First-principles data

crystal; symmetry; case; functional; remark; E_vac − E_CBM [eV]; observed
Sn2HfS6; C2/m; 2D form, thickness 1 layer; HSE06@PBE; -; 5.3; -
In4HgP4S(11-20); R3m; film 4.2 angstroms in thickness; r²SCAN; -; 3.6; -
AlSe; P63mc; sheet, 2 layers; r²SCAN; -; 3.8; -
Sr2CaP4; Fdd2; (010) surface, 12.8 Å film; PBEsol; -; 2.4; -
vacancy-ordered double perovskite SnCs2Br6(111); -; film 12.5 angstroms in thickness; LDA; -; 5.0; -
HgZn4STe4; Imm2; (100) surface, 6.4 Å film; r²SCAN; -; 3.7; -
BaLiP(11-20); P6_3/mmc; film 11.2 angstroms in thickness; PBEsol+D3(BJ); -; 2.4; -
GaInBP3(010); Cm; film 9.1 angstroms in thickness; LDA; -; 4.5; -
CaHI; P4/nmm; 2D form, thickness 1 layer; LDA; -; 3.0; -
h-BN; P63/mmc; sheet, 2 layers; r²SCAN; -; 1.0; BN (cubic, F-43m): electron affinity -0.3 eV
CaZnO2; P3121; (10-10) surface, 15.7 Å film; HISS; -; 1.6; -
ScAgP2Se6; P-31c; sheet, 2 layers; HSE06+D3; -; 3.7; -
Cd3PbS4(010); Cm; film 10.5 angstroms in thickness; LDA; -; 4.1; -
ZrLa2CaO6(010); P2_1/c; film 9.0 angstroms in thickness; LDA; -; 2.5; -
IrCuS2(100); C2/m; film 11.7 angstroms in thickness; SCAN+rVV10; -; 3.5; -
Bi2Mg3(0001); R-3c; film 17.2 angstroms in thickness; WC; -; 4.7; -
AuLiH2(11-20); R-3m; film 4.7 angstroms in thickness; HSE06; -; 3.1; -
AgAs2; P21/c; (001) surface, 11.6 Å film; r²SCAN; -; 4.8; -
NiZr2S4(010); Cm; film 7.3 angstroms in thickness; r2SCAN+rVV10; -; 4.1; -
PdY2As2(11-20); P6_3mc; film 4.2 angstroms in thickness; HISS; doubtful: this k-mesh is coarse for a metal; 3.2; -
SnO(010); P2_12_12_1; film 13.6 angstroms in thickness; r²SCAN; -; 3.6; SnO (P4/nmm): electron affinity 3.8 eV (printed film about 4 nm thick, UPS)
Sr5Se4Te(001); I4/m; film 12.6 angstroms in thickness; LDA; -; 2.8; -
Sc2YN3(100); Pmmn; film 9.7 angstroms in thickness; r²SCAN; -; 2.2; -
Al2GaSb3(010); Cc; film 19.5 angstroms in thickness; r²SCAN; -; 4.1; -